Within LDA, Nb3Ni [Pm-3n, #223] is found to have a D(E) averaged from about 0.2 eV below to about 0.2 eV above E_F of 1.118 states/eV per atom.

Within LDA, Cs3K2AgSb2 [R-3m, #166] is found to have a bulk modulus K of 19 GPa.